DFT results

According to r2SCAN+rVV10, NaLiWS<sub>4</sub> [Cmcm, orthorhombic] has a cell volume per atom of 24.0 Å3/atom.
According to r²SCAN, Th6Mn23-type Yb<sub>6</sub>Fe<sub>23</sub> [Fm-3m, cubic] has a formation enthalpy of 0.06 eV per atom.
At the r²SCAN level, U4C2N [R-3m] shows an imaginary part of the interband dielectric function at 3 eV of 15 and an imaginary part of the interband dielectric function at 5 eV of 13.
At the HSE level, SrCuScSe<sub>3</sub> [Cmcm, orthorhombic] shows a calculated E<sub>g</sub>^dir of 1.82 eV and a calculated band gap with SOC of 1.50 eV.